With r²SCAN+U, we obtain for NiAl2GeO6 [No. 146] a volume dependence of the magnetic moment, ∂ln m/∂ln V of 0.00 and a modulus of hydrostatic compression of 237 GPa.
Calculations on Sc6MoBi2 [No. 189] with DFT-r2SCAN yield an elastic constant C11 of 127 GPa, an elastic constant C12 of 47.2 GPa, an elastic constant C13 of 44.5 GPa, an elastic constant C33 of 107 GPa and an elastic constant C44 of 53.6 GPa.
With r²SCAN with spin–orbit coupling, we obtain for YVMnGe2 [No. 119] a magnetocrystalline anisotropy constant of 0.42 MJ/m³, a magnetocrystalline anisotropy (MCA) of 0.12 meV per magnetic atom and a spin part of the magnetisation of 0.11 T.
With DFT-r2SCAN, we obtain for Ag2GaS3 [No. 44] (remark: metallic, and in good metals electrons carry most of the heat) a ratio of bulk modulus to shear modulus of 4.04, a speed of sound (longitudinal) of 4.20 km s⁻¹, a transverse sound velocity of 1.81 km s⁻¹, a mean sound speed of 2.05 km s⁻¹, a characteristic Debye temperature Θ of 218 K and a minimal lattice thermal conductivity (k_min) of 0.56 W/m-K.
Calculations on MgNi2In2 [No. 164] with DFT-r2SCAN yield a mean interband ε″ (800–2500 nm) of 16.
Calculations on YScO3 (yttrium scandate) [No. 148] with DFT-r2SCAN yield a ∂E_g/∂p of 12.0 meV/GPa, a calculated band gap volume deformation potential of -1.95 eV, a calculated slope of the minimum direct gap vs. ln(V/V_0) of -2.68 eV and a modulus of hydrostatic compression of 163 GPa.
Calculations on GaTaCl6 [No. 148] with r²SCAN+rVV10 yield a calculated minimum vertical gap between the valence and conduction bands of 1.96 eV and a calculated E_g^SOC of 1.81 eV.
Calculations on ordered W0.25Mo0.75Te0.5S1.5 [No. 187] with r²SCAN+rVV10 yield a g(E_F) of 0.064 per eV per atom.
With r²SCAN+U, we obtain for CuMnPdO4 [No. 74] an average net Bader charge per Cu atom of 0.89 e, an average net Bader charge per Mn atom of 1.80 e, an average net Bader charge per Pd atom of 1.41 e and an average net Bader charge per O atom of -1.03 e.
With DFT-r2SCAN, we obtain for HfCu2Au8 [No. 12] an orbital-resolved DOS at E_F for Hf 5d (eV⁻¹ per Hf atom) of 0.71, an orbital-resolved DOS at E_F for Cu 3d (eV⁻¹ per Cu atom) of 0.090 and an orbital-resolved DOS at E_F for Au 5d (eV⁻¹ per Au atom) of 0.059.
With DFT-r2SCAN, we obtain for Sr3Au4In7 [No. 12] a formation energy per atom of -0.61 eV atom⁻¹.
With DFT-r2SCAN, we obtain for ordered Ba0.75Sr0.25TiO3 [No. 107] a CBM effective mass of 0.71 m0.
Calculations on MgZn3Ga [No. 11] with DFT-r2SCAN yield an interband ε_2 at 3 eV of 13 and an interband ε_2 at 5 eV of 2.3.
With DFT-r2SCAN, we obtain for SrCa6Mg5 [No. 65] a shortest Ca–Mg bond length of 3.36 Å and a shortest Sr–Ca bond length of 3.67 Å.
Calculations on Sr6PN2I3 [No. 12] with r²SCAN+rVV10 yield a number of electrons in occupied 3p states per P atom of 5.0, an occupied P 3p band centre relative to the VBM of -0.51 eV, a number of electrons in occupied 2p states per N atom of 4.8, an occupied N 2p band centre relative to the VBM of -0.38 eV, a number of electrons in occupied 5p states per I atom of 5.7 and an occupied I 5p band centre relative to the VBM of -3.43 eV.
Calculations on VO2F [Cc] with r²SCAN shifted to the HSE06 gap yield a long-wavelength index of refraction of 2.16, an electronic dielectric constant of 4.68, an index of refraction at 589 nm of 2.27, a Δn(λ → ∞) of 0.233, a birefringence at 589 nm of 0.255 and an Abbe's number of 15.